We ran AM05 on ordered Ta1.5Nb1.5Co2Cu [I4/mmm] (remark: doubtful: it includes the strain energy of another functional's geometry) and found that its E_mix (ref. Ta3Co2Cu and Nb3Co2Cu, both P4/mmm) is 0.984 meV atom⁻¹.